First-principles data

- Ca4Pd2N [I4/mmm], H substituting for N, 1 in 5: SevenNet-l3i5 (machine-learned potential) substitution energy 0.5 eV
- Ti3Al7 [P-1], In substituting for Al (site 3 of 4), 1 in 21: PBEsol substitution energy 0.7 eV